1. monoclinic YSeO3F (P2_1/c, no. 14), Ga atom occupying a Se lattice site (Ga_Se), 1/4 substitution: DFT-r2SCAN lattice constant a 6.742 Å, lattice constant b 6.790 Å, lattice constant c 7.163 Å, mean distance from the doped site to its 3 nearest neighbours 1.770 Å, change in volume per atom -0.171 %
2. tetragonal Co2ZrSi2 (I4/mmm, no. 139), Sc atom occupying a Co lattice site (Sc_Co), 1/10 substitution: DFT-r2SCAN lattice constant a 3.757 Å, lattice constant c 9.809 Å, mean distance from the doped site to its 4 nearest neighbours 2.467 Å, change in volume per atom 4.265 %